First-principles data

Q: What does HSE06 give for a Sb-for-Te substitution (next to 4 Hg) in ordered Cd0.2Hg0.8Se0.4Te0.6 (space group #22) (1 out of 9)?
A: The calculated energy gap between occupied and unoccupied states is 0.000 eV.

Task: estimate the PBEsol result for a Re-for-Ga substitution in Ga2S2Te (space group #109) (1 out of 16).
Answer: calculated energy gap between occupied and unoccupied states 0.462 eV

Task: estimate the HSE06 result for a neutral Al-on-Pb antisite (site 2 of 2) in NaAlPb2O6 (space group #146) (40 atoms/cell).
Answer: calculated energy gap between occupied and unoccupied states 0.894 eV, cell spin magnetic moment 1 μ_B and largest atomic spin magnetic moment 0.279 μ_B

Q: What does HSE06 give for a neutral Sb-on-In antisite (site 3 of 3) in ordered In0.6Al0.4As0.2Sb0.8 (space group #44) (30 atoms/cell)?
A: The calculated energy gap between occupied and unoccupied states is 0.262 eV.

Task: estimate the HSE06 result for a Te-for-As substitution in In5GaAsSb5 (space group #156) (1 out of 4).
Answer: calculated energy gap between occupied and unoccupied states 0.000 eV

Q: What does revPBE0 give for a neutral In vacancy defect in In2PbMnCl6 (space group #148) (30 atoms/cell)?
A: The calculated energy gap between occupied and unoccupied states is 0.000 eV, the cell spin magnetic moment is 14 μ_B and the largest atomic spin magnetic moment is 4.523 μ_B.

Q: What does PBE0 give for a N-for-O substitution (3-fold site) in BaHfV2O8 (space group #164) (4.17% N doping)?
A: The calculated energy gap between occupied and unoccupied states is 3.022 eV, the cell spin magnetic moment is 1 μ_B and the largest atomic spin magnetic moment is 0.631 μ_B.

Q: What does SCAN+rVV10 give for Li substituting for Sn in kesterite Cu2ZnSnSe4 (space group I-4) (1 in 5)?
A: The calculated energy gap between occupied and unoccupied states is 0.000 eV.

Task: estimate the HSE06 result for a Zn-for-Ga substitution (site 3 of 4) in Ga4Al3AsSb6 (space group #8) (1 out of 12).
Answer: calculated energy gap between occupied and unoccupied states 0.000 eV

Q: What does r2SCAN+rVV10 give for a F-for-O substitution (next to 2 Nb and 1 V) in VNbO4 (space group #13) (1 out of 16)?
A: The calculated energy gap between occupied and unoccupied states is 0.263 eV.

Task: estimate the HSE06 result for a neutral Sb vacancy defect (next to 4 Al) in ordered Ga0.2Al0.8P0.4Sb0.6 (space group #44) (30 atoms/cell).
Answer: calculated energy gap between occupied and unoccupied states 0.460 eV, cell spin magnetic moment 1 μ_B and largest atomic spin magnetic moment 0.196 μ_B

Q: What does r2SCAN give for a neutral Si vacancy defect (site 5 of 6) in GeSi5 (space group #5) (48 atoms/cell)?
A: The calculated energy gap between occupied and unoccupied states is 0.070 eV.

Task: estimate the PBEsol result for Hg6SSe2Te3 (space group #1).
Answer: calculated energy gap between occupied and unoccupied states 0.000 eV

Task: estimate the HISS result for a neutral P-on-Cu antisite in UCu2P2O10 (space group #12) (30 atoms/cell).
Answer: calculated energy gap between occupied and unoccupied states 0.934 eV, cell spin magnetic moment 0.000 μ_B and largest atomic spin magnetic moment 0.821 μ_B

Task: estimate the LDA result for a Se-for-As substitution (site 4 of 4) in ordered In0.875Ga0.125As0.5Sb0.5 (space group #6) (1 out of 8).
Answer: calculated energy gap between occupied and unoccupied states 0.000 eV

Task: estimate the DD-r2SCANH result for a neutral Al interstitial in In2GaAl3Sb6 (space group P-4m2) (24-atom cell).
Answer: calculated energy gap between occupied and unoccupied states 0.000 eV

Q: What does HSE06 give for a neutral Se vacancy defect in ordered PbS0.75Se0.25 (space group #25) (32 atoms/cell)?
A: The calculated energy gap between occupied and unoccupied states is 0.000 eV.

Task: estimate the LC-ωPBE result for K2RuBr6 (space group #12).
Answer: calculated energy gap between occupied and unoccupied states 7.025 eV and largest atomic spin magnetic moment 1.794 μ_B

Q: What does PBEsol give for CuGa4AlTe8 (space group #111)?
A: The calculated energy gap between occupied and unoccupied states is 0.166 eV.

Task: estimate the r2SCAN+rVV10 result for Fe substituting for Mg in Mg2AgAlS4 (space group I-42m) (1 in 16).
Answer: calculated energy gap between occupied and unoccupied states 0.926 eV

Task: estimate the HISS result for orthorhombic YTiO3.
Answer: calculated energy gap between occupied and unoccupied states 3.497 eV and largest atomic spin magnetic moment 0.759 μ_B
Experimentally, it has an ordered moment of 0.77 μB (powder, for Ti, low temperature, neutron diffraction).

Q: What does HSE06 give for an As-for-Ge substitution in Sr3GeO (space group #74) (1 out of 8)?
A: The calculated energy gap between occupied and unoccupied states is 0.000 eV.

Task: estimate the HSE06 result for a Si-for-Sb substitution (site 4 of 5) in InSb5Te9 (space group #156) (20% Si doping).
Answer: calculated energy gap between occupied and unoccupied states 0.000 eV

Task: estimate the OFR2 result for Si13C (space group #44).
Answer: calculated energy gap between occupied and unoccupied states 0.000 eV

Task: estimate the HSE06 result for a neutral Sb-on-In antisite (site 2 of 4) in ordered InP0.5Sb0.5 (space group #1) (32 atoms/cell).
Answer: calculated energy gap between occupied and unoccupied states 0.000 eV

Task: estimate the BEEF-vdW result for a Zr-for-Ti substitution in inverse perovskite Ti3InN (8.33% Zr doping).
Answer: calculated energy gap between occupied and unoccupied states 0.000 eV

Task: estimate the r2SCAN result for a neutral In vacancy defect (next to 1 N) in ordered In1.5Ga0.5NAs (space group #8) (48 atoms/cell).
Answer: calculated energy gap between occupied and unoccupied states 0.000 eV

Task: estimate the HSE06 result for a Nb-for-Co substitution in Mn2CoAl (space group #216) (1 out of 8) (remark: doubtful: the moment doesn't fit the electron count, so bands are partly filled on this k-mesh).
Answer: calculated energy gap between occupied and unoccupied states 0.000 eV, cell spin magnetic moment 61.75 μ_B and largest atomic spin magnetic moment 3.774 μ_B

Q: What does HSE06 give for a neutral Zr-on-Mo antisite (6-fold site) in ZrMoN2 (space group #157) (36 atoms/cell)?
A: The calculated energy gap between occupied and unoccupied states is 0.000 eV.

Q: What does HSE06 give for ordered Sn0.4375Ge0.5625 (space group #156)?
A: The calculated energy gap between occupied and unoccupied states is 0.044 eV.

Task: estimate the DD-r2SCANH result for a Na-for-Sc substitution in Sc6WO12 (space group #148) (16.7% Na doping).
Answer: calculated energy gap between occupied and unoccupied states 2.485 eV, cell spin magnetic moment 2 μ_B and largest atomic spin magnetic moment 0.675 μ_B

Q: What does HISS give for a Cl-for-S substitution (site 1 of 3) in La3CrAlS7 (space group #173) (1 out of 14) (remark: doubtful: the run may have ended in a false, metastable or unconverged electronic or spin state)?
A: The calculated energy gap between occupied and unoccupied states is 0.000 eV.